Calculations on C11H15NO5 (P-1) with r2SCAN+rVV10 yield a valence-band separation E_v1 − E_v2 of 0.42 eV.